DFT results

[DFT (PBE)] (111) alpha-Ta surface, 6.7 Å thick layer: average nearest-neighbor distance = 2.702 angstrom, distance between the top and bottom atomic planes of the slab = 5.101 angstrom, shortest nearest-neighbor distance = 2.550 angstrom
[PBE0@PBE] (001) tetragonal GeO2 surface, 7.2 Å thick layer: conduction band minimum below the vacuum level = 5.8 eV
[PBE+D3(BJ)] chalcopyrite CuBSe2 (remark: doubtful: it includes the strain energy of another functional's geometry): formation energy per atom = -0.1 eV/atom
[DFT (PBE)] (001) YInN2 surface [No. 141], 9.3 Å thick layer (remark: doubtful: it includes the strain energy of another functional's geometry): surface energy σ = 0.9 J/m²